Computed values

Crystal & Space group & Case & Theory & Remark & Result \\
\hline
In2AgRbBr8 & P-1 & under 1 GPa & r²SCAN & - & computed direct band gap 1.312 eV \\
PbAuYMg & F-43m & under biaxial strain of -1% in the (001) plane & SevenNet-0 (machine-learned potential) & - & lowest optical-branch frequency at the BZ center (negative for an imaginary mode) 47.47 cm⁻¹ \\
CSi2 & P3m1 & - & r²SCAN & - & average DOS within approximately ±0.2 eV of the Fermi level 0.160 states/eV per atom; polycrystalline shear modulus in the Voigt-Reuss-Hill approximation 93.18 GPa; Young's modulus (Voigt–Reuss–Hill average) 230.9 GPa; single-crystal elastic constant C11 257.7 GPa; single-crystal elastic constant C12 32.94 GPa; single-crystal elastic constant C13 102.7 GPa \\
ReMoNb2S8 & Pmm2 & - & PBE+D3(BJ) & - & formation enthalpy -1.05 eV per atom \\
BaGeCl4 & P4/nmm & - & rev-vdW-DF2 & - & effective mass of electrons 0.50 mₑ \\
TiVO4 & Pmc21 & - & r²SCAN & - & average DOS within approximately ±0.4 eV of the Fermi level 0.130 states/eV per atom; spin polarization around the Fermi energy 96.24 %; largest atomic spin magnetic moment 0.777 Bohr magnetons \\
CdHgZn3Te5 & Cc & - & PET-OMAD-S (machine-learned potential) & - & compression modulus 45 GPa \\
Ba2SnTiO6 & Fm-3m & +2% biaxial strain in the (001) plane, other dimensions held & rigid-ion Morse (force field) & without LO-TO splitting & ω_max(Γ) 748 cm⁻¹ \\